First-principles data

r²SCAN predicts that migration of the rhenium interstitial in HfB2 [No. 191] has a magnetic moment of Re in the lowest-energy state of 0 μB, a ΔV_rel (ground state) of 32.3 Å3 and a closest Re-B contact in the lowest-energy structure of 2.01 angstrom.